Computed values

When a surface Mo atom (bonded to 10 Mo, and to O of the adsorbate; 0.1 Å above the adsorbate-free surface's top heavy atom) beside intact adsorbed MeOH on bare Mo(110) slab (θ = 0.89 nm⁻²) is calculated with r2SCAN on r2SCAN+rVV10 geometries (remark: at best metastable, as a reacted form is lower), the Bader charge of Mo (ground state) is 0.19 e and the Bader charge of Mo (with the core hole, counting its charge) is -0.24 e.